Computed values

Formula  Space group  System  Method  Result
HfSi2O6  C222  at 3 GPa  r²SCAN+D3(BJ)-ATM  calculated band-gap energy 5.57 eV
2H-WTe2  P63/mmc  -  LDA+SOC  lowest ω_opt(Γ) (< 0 if imaginary) 25.75 cm-1